crystal	space group	functional	result
Y3Sb2As	P-3m1, no. 164	DFT-HSE06	computed electronic band gap Eg with SOC included 0.00 eV
SrCeScO4	Cmc2_1, no. 36	r2SCAN+U	principal EFG component Vzz at the Sr site 6.54 ×10²¹ V/m²; EFG asymmetry parameter η at the Sr site 0.82; magnitude of e²qQ/h at the Sr site 48.2 MHz; highest Sr NQR frequency 7.59 MHz; principal EFG component Vzz at the Sc site 3.66 ×10²¹ V/m²; EFG asymmetry parameter η at the Sc site 0.56
WMo2MnB4	Amm2, no. 38	DFT-r2SCAN	ΔEf -0.46 eV atom⁻¹
Ga3Ge	P6_3/mmc, no. 194	DFT-r2SCAN	intraband plasma frequency 11.08 eV; root mean square (RMS) electron velocity on the Fermi surface 14.5 ×10⁵ m/s; λ × ρ0 6.04 ×10⁻¹⁶ Ω m²; lowest free-carrier plasma energy 10.83 eV; maximum Drude plasma frequency 11.21 eV; product of resistivity and electron mean free path along the most favourable axis 5.95 ×10⁻¹⁶ Ω m²
LaCr2P2	I4/mmm	DFT-r2SCAN	σ_abs/V for a small spherical nanoparticle in water at λ = 400–700 nm 16 μm²/μm³; σ_abs/V for a small spherical nanoparticle in water at λ = 700–1350 nm 6.3 μm²/μm³
Rb3K2InCl6	C2/m	r2SCAN+rVV10	V/N 32.9 Å3/atom
Na4PuO4(OH)3·2H2O	P-1	DFT-r2SCAN	shear elastic modulus 15.8 GPa; Young's modulus 41.4 GPa; ν 0.31; density ρ 3.54 g/cc; bulk modulus 35.9 GPa; A^U 0.98
CdAlBr4	P-1, no. 2	r2SCAN+rVV10	hole DOS effective mass 8.2 mₑ; effective density of states in the valence band at room temperature 5.9e+20 cm⁻³; energy spacing of the two uppermost valence bands 0.89 eV
orthorhombic MgSiN2	-	DFT-r2SCAN	mean Bader atomic volume of magnesium 5.2 Å³; mean Bader atomic volume of silicon 3.2 Å³; mean Bader atomic volume of nitrogen 17.0 Å³
K2Al2Sb2O7	P-3m1, no. 164	DFT-HSE06	computed minimum direct energy gap 4.77 eV; computed electronic band gap Eg with SOC included 4.51 eV; computed smallest direct gap including spin–orbit coupling (SOC) 4.76 eV
La4Ag2InGa	R-3m	DFT-r2SCAN	bulk modulus B0 52 GPa
La8Sb3AsTe4	R-3m, no. 166	r2SCAN+rVV10	DOS at the Fermi level 0.42 per eV per atom